First-principles data

Compound  System  Theory  Remark  Result
bare amorphous HfO2  reaction [C6H7N]* + MoCl5 → [C6H7N]·MoCl5 at a full inhibitor layer of aniline (bound by aniline → C6H6N* + H*; 1.7 per nm²), 1.19 nm² cell  r2SCAN+rVV10  one patch of a glass that a learned potential made  Bader charge of the reacting Hf atom at the transition state 2.65 e; Bader charge of the reacting N atom at the transition state -1.26 e; Bader charge of the reacting Mo atom at the transition state 1.97 e
Cu (111), bare  reaction Hf(NMe2)4 → Hf(NMe2)3* + NMe2* (Hf(NMe2)4 = tetrakis(dimethylamido)hafnium) at a full inhibitor layer of 3-hexyne (bound by hexyne → C6H9* + ½ H2; 2.7 per nm²), less one molecule per cell,, in-plane cell area 1.48 nm²  r2SCAN+rVV10  an unconfirmed saddle; the inhibitors move aside, over an unknown barrier  Bader charge of the reacting Hf atom at the transition state 2.26 e; Bader charge of the reacting N atom at the transition state -1.14 e